DFT results

rev-vdW-DF2 gives ThZr3N4I4 [I4mm] a crystallographic density D_x of 6.399 g/cm3, an average nearest-neighbour interatomic distance of 2.554 Å, an a of 5.479 Å, a c-axis lattice parameter of 18.49 Å, a mean interatomic distance between thorium and its 4 nearest neighbouring atoms of 2.322 Å and a mean interatomic distance between zirconium and its 4 nearest neighbouring atoms of 2.142 Å.

HSE06 predicts that a neutral Zn-on-Sn antisite (site 1 of 3) in Ca2AgZn3Sn4 [P-4m2] (30-atom cell, from the pure elements) (remark: doubtful: it includes the strain energy of another functional's geometry) has a formation energy of -0.12 eV.

PBEsol predicts that a (001)-oriented slab of yttrium(III) oxide (Y2O3) (ca. 13 Å thick, outermost yttrium exchanged for gadolinium) has a magnetic moment per atom of 0.70 μ_B/atom.

PBEsol predicts that the (110) face of RhCo4Ga5 [P4/mmm] (6.1 Å thick) has an E_surf of 1.69 J/m2.

r²SCAN predicts that a (100)-oriented slab of SrMnSi (about 10 Å thick, orientation given in the ordered crystal's axes, with calcium in place of the outermost strontium) has a work function of 3.41 eV.

PET-OMat-S (machine-learned potential) gives Ag substituting for Ru in Mg2RuGa [P63/mmc] (1 in 8) a ΔE_sub of -0.18 eV.

r²SCAN gives the (110) surface of Bi2Ti2O7 [C2/m] (11.2 Å film) an E_vac − E_CBM of 3.44 eV.

HSE06 predicts that the (11-20) face of BaIrGeO6 [P312] (7.7 Å thick) (remark: not the ground state) has a magnetic moment per atom of 0.19 μ_B/atom.

TPSS gives a W substitutional on Zr in zirconium monosulfide (ZrS) [P4/nmm] (x_W = 25%) (remark: doubtful: the average over energy may be far from the value at the Fermi level itself, and can even change the other way) an electronic DOS in a window of about ±0.4 eV centered on the Fermi energy of 0.645 states/eV per atom.

r²SCAN predicts that the (100) face of Cs2GeF2Cl4 [I4/mmm] (3.5 Å thick) has a theoretical smallest valence-to-conduction band gap at the same k-point of 4.093 eV.

HSEsol predicts that an Al substitutional on Zn in SrAgZnSi2 [I-4m2] (1 out of 5) has an electronic DOS in a window of about ±0.4 eV centered on the Fermi energy of 0.183 states/eV per atom.

r2SCAN+SOC predicts that a Pb substitutional on Sb in Hf2GeSb [R3m] (1 out of 13) (remark: doubtful: it includes the strain energy of another functional's geometry) has a ΔE_sub of 1.48 eV.

PBEsol+DMFT gives VNi4Ga [P-1] a largest persistent d-electron local moment in the paramagnet of 0.301 μB, a largest instantaneous d-electron local moment of 1.914 μB and a quasiparticle mass enhancement of 1.440.

LAK predicts that the (11-20) face of MgCdSe2 [R-3m] (5.9 Å thick) (remark: doubtful: it includes the strain energy of another functional's geometry) has an E_surf of 0.74 J/m2.

SevenNet-0 (machine-learned potential) gives wurtzite-derived Mg2SbN3 [Cmc21] a ΔE_f of -0.42 eV atom⁻¹.

r²SCAN predicts that CrIr2Ru3 [Amm2] has a ΔE_f of -0.04 eV atom⁻¹.